- AuPt2Sc (I-4m2): r2SCAN mean Sc Bader volume 9.5 Å3, mean Pt Bader volume 19.1 Å3, mean Au Bader volume 18.4 Å3
- LaRuGeF (P4/nmm): r2SCAN mean La Bader volume 20.2 Å3, mean Ru Bader volume 18.7 Å3, mean Ge Bader volume 20.4 Å3, mean F Bader volume 13.3 Å3
- Fe3Sn (Pmmn): r2SCAN mean Fe Bader volume 12.6 Å3, mean Sn Bader volume 18.9 Å3
- C26H18N4 (P-1): r2SCAN+rVV10 mean C Bader volume 9.8 Å3, mean H Bader volume 6.4 Å3, mean N Bader volume 19.3 Å3
- Hf2RhGe2 (C2/m): r2SCAN mean Hf Bader volume 14.9 Å3, mean Rh Bader volume 19.0 Å3, mean Ge Bader volume 18.7 Å3
- CoPt5Rh6 (Immm): r2SCAN mean Co Bader volume 10.0 Å3, mean Rh Bader volume 13.7 Å3, mean Pt Bader volume 15.8 Å3
- CsMn4S8 (R-3m): r2SCAN+rVV10 mean Cs Bader volume 38.8 Å3, mean Mn Bader volume 9.0 Å3, mean S Bader volume 26.2 Å3
- As4Hf3Ni2Pd2 (Pm): r2SCAN mean Hf Bader volume 13.6 Å3, mean Ni Bader volume 12.6 Å3, mean Pd Bader volume 18.3 Å3, mean As Bader volume 20.8 Å3
- Pd8CuIn2 (C2/m): r2SCAN mean Pd Bader volume 16.2 Å3, mean Cu Bader volume 11.9 Å3, mean In Bader volume 14.6 Å3
- C12H12CoN10O2 (P2_1/c): r2SCAN+rVV10 mean Co Bader volume 9.3 Å3, mean C Bader volume 9.8 Å3, mean O Bader volume 17.5 Å3, mean N Bader volume 12.7 Å3, mean H Bader volume 4.9 Å3
- LaYGe2 (Amm2): r2SCAN mean La Bader volume 24.1 Å3, mean Y Bader volume 18.4 Å3, mean Ge Bader volume 28.9 Å3
- CaSc2Zn6 (P6/mmm): r2SCAN mean Ca Bader volume 13.2 Å3, mean Sc Bader volume 12.4 Å3, mean Zn Bader volume 20.9 Å3
- F6Fr2LuRb (Fm-3m): r2SCAN mean Fr Bader volume 41.4 Å3, mean Rb Bader volume 24.0 Å3, mean Lu Bader volume 11.6 Å3, mean F Bader volume 17.5 Å3
- Ga4RhZn (I4/mcm): r2SCAN mean Rh Bader volume 18.2 Å3, mean Zn Bader volume 13.7 Å3, mean Ga Bader volume 16.3 Å3
- Bi2Pt2Te (P2_1/m): r2SCAN+rVV10 mean Pt Bader volume 22.9 Å3, mean Bi Bader volume 25.9 Å3, mean Te Bader volume 28.9 Å3
- Sr3RhCmO6 (R-3c): r2SCAN mean Sr Bader volume 16.2 Å3, mean Rh Bader volume 11.5 Å3, Bader basin volume averaged over Cm sites 17.9 Å3, mean O Bader volume 13.6 Å3
- Pd2GeSi (Pmc21): r2SCAN mean Pd Bader volume 16.9 Å3, mean Ge Bader volume 14.6 Å3, mean Si Bader volume 13.5 Å3
- NZn3Zr3 (Fd-3m): r2SCAN mean Zr Bader volume 15.4 Å3, mean Zn Bader volume 17.3 Å3, mean N Bader volume 12.2 Å3
- Ba2PdUO6 (C2/m): r2SCAN mean Ba Bader volume 23.8 Å3, mean Pd Bader volume 16.9 Å3, mean U Bader volume 14.0 Å3, mean O Bader volume 13.9 Å3
- BaHgS2 (Pmc2_1): r2SCAN+rVV10 mean Ba Bader volume 26.7 Å3, mean Hg Bader volume 25.8 Å3, mean S Bader volume 29.3 Å3
- La4Rh2Sn (Cc): r2SCAN mean La Bader volume 25.1 Å3, mean Rh Bader volume 30.9 Å3, mean Sn Bader volume 36.9 Å3
- Cl6In2TlY (P2_1/c): r2SCAN+rVV10 mean Tl Bader volume 32.0 Å3, mean Y Bader volume 13.8 Å3, mean In Bader volume 30.0 Å3, mean Cl Bader volume 32.3 Å3
- Li4Pa3PuS8 (R-3m): r2SCAN mean Li Bader volume 3.9 Å3, mean Pa Bader volume 20.9 Å3, mean Pu Bader volume 20.5 Å3, mean S Bader volume 29.1 Å3
- α-BiLi: r2SCAN mean Li Bader volume 4.3 Å3, mean Bi Bader volume 43.5 Å3
- AgIn3Y2 (Fmmm): r2SCAN mean Y Bader volume 18.0 Å3, mean Ag Bader volume 25.5 Å3, mean In Bader volume 28.4 Å3
- AuMnTe2 (P2_1/m): r2SCAN+rVV10 mean Mn Bader volume 12.7 Å3, mean Au Bader volume 31.5 Å3, mean Te Bader volume 33.8 Å3
- Ag5Ba2Ga5 (Amm2): r2SCAN mean Ba Bader volume 28.2 Å3, mean Ag Bader volume 23.1 Å3, mean Ga Bader volume 18.5 Å3
- CeF6Pb (P2/c): r2SCAN mean Pb Bader volume 20.9 Å3, mean Ce Bader volume 14.5 Å3, mean F Bader volume 14.3 Å3
- MoTe4Br (P-1): r2SCAN+rVV10 mean Mo Bader volume 15.1 Å3, mean Te Bader volume 33.4 Å3, mean Br Bader volume 34.6 Å3
- As2Cs5Pd (P6_3/mmc): r2SCAN+rVV10 mean Cs Bader volume 40.1 Å3, mean Pd Bader volume 30.9 Å3, mean As Bader volume 45.1 Å3
- AgCu7 (Fmmm): r2SCAN mean Cu Bader volume 11.8 Å3, mean Ag Bader volume 15.2 Å3
- Nb2Ta2Ti4W (P-1): r2SCAN mean Ti Bader volume 12.3 Å3, mean Ta Bader volume 20.7 Å3, mean Nb Bader volume 20.7 Å3, mean W Bader volume 24.2 Å3